DFT results

LaRh$_{2}$ (110) [Fd$\bar{3}$m]/Li$_{2}$S (110) [Fm$\bar{3}$m] stack, fit 2 | r2SCAN+rVV10 | shortest nearest-neighbor distance across the interface 2.36 angstrom | dipole-induced potential shift at the interface 0.381 eV
Mg4Te3Se in P-4m2 | an estimate of the branch point (r2SCAN+rVV10) | charge neutrality level above the VBM 1.69 eV
SrPd$_{5}$ (0001) [P6/mmm]/GaP (110) [F$\bar{4}$3m] stack | r2SCAN+rVV10 (remark: this method failed a lab check: work of separation) | interfacial work of separation 2.48 J/m^2
CdZnTe$_{2}$ (112) [P$\bar{4}$m2] [zincblende (110)] on a KAuO$_{2}$ (010) [Pmmm] substrate | r2SCAN+rVV10 with HSE06 band edges | valence-band offset (film minus the substrate) -0.393 eV | conduction-band offset (film minus the substrate) -1.76 eV